Simulation summary

Formula  Space group  Case  Theory  Remark  Result
Ba<sub>2</sub>SrCaO<sub>4</sub>  P2/m  neutral point defect V<sub>Ba</sub> (site 1 of 2), 32-atom supercell  SCAN+rVV10  -  net spin magnetic moment per cell 2 Bohr magnetons; largest atomic spin magnetic moment 0.392 Bohr magnetons
PdTl<sub>2</sub>BrCl<sub>5</sub>  I4mm  -  HSE  -  formation energy from the elements -0.76 eV/atom
NiHfAs2  Pnma  (001) surface, 19.4 Å film  GGA-PBEsol  -  electron work function 4.70 eV
Cd<sub>5</sub>Se<sub>2</sub>Te<sub>3</sub>  Imm2  neutral point defect V<sub>Te</sub> (site 2 of 2), 30-site supercell, all Δμ = 0 relative to the elemental phases  PET-OMat-S (machine-learned potential)  -  formation energy 2.31 eV
CsScS<sub>2</sub>  R-3m  neutral point defect Sc<sub>i</sub>, 28-site supercell, all Δμ = 0 relative to the elemental phases  AM05  doubtful: it includes the strain energy of another functional's geometry  formation energy 1.61 eV
NiAgCu<sub>5</sub> (11-20) surface  R3m  6.5 Å slab  WC  -  electron work function 4.20 eV
Cd<sub>7</sub>Se<sub>2</sub>Te<sub>5</sub>  R3m  point defect Zn<sub>Cd</sub> (site 4 of 7), 1/21 substitution  r²SCAN  -  substitution energy E<sub>sub</sub> 0.23 eV
HfTi<sub>4</sub>Te<sub>10</sub>  P-3m1  point defect As<sub>Te</sub> (site 5 of 5), 1/30 substitution  HSE06+D3(BJ)  -  N(E) within ~0.4 eV of E<sub>F</sub> 0.280 states/eV per atom
Zr<sub>2</sub>AuGe<sub>2</sub>  P4/mbm  point defect Hf<sub>Zr</sub>, 1/12 substitution  OFR2  doubtful: it includes the strain energy of another functional's geometry  substitution energy E<sub>sub</sub> 0.42 eV
Pd<sub>3</sub>Cu (10-10) surface  P6<sub>3</sub>/mmc  9.3 Å slab  LDA (VWN)  doubtful  N(E) within ~0.2 eV of E<sub>F</sub> 1.269 states/eV per atom
SnGe<sub>9</sub>  I-4m2  -  LDA  -  N(E) within ~0.4 eV of E<sub>F</sub> 0.042 states/eV per atom
Fe5Si3  P63/mcm  Ir substituting for Fe (8-fold site), 1 in 20  r²SCAN+rVV10  doubtful: it includes the strain energy of another functional's geometry  substitution energy E<sub>sub</sub> 0.07 eV